Simulation summary

At the r²SCAN on HSE06 geometries level, Sn at the Si position adjacent to Mg at the Si position (SnSi–MgSi) in quartz (SiO2) (#154) (charge -1, spin 1/2, about C1 symmetry, nucleus: O with 1 Si at 1.60 Å and 1 Mg at 1.91 Å, 2.31 Å from the atom with the most spin) (remark: HSE06, which gave the structure, may spread the hole too far; in a test radical the isotropic part was over 25% off the all-electron value) shows an isotropic ¹⁷O hyperfine coupling a of -80.0 MHz and an axial ¹⁷O hyperfine coupling b (A∥ = a + 2b) of -57.5 MHz.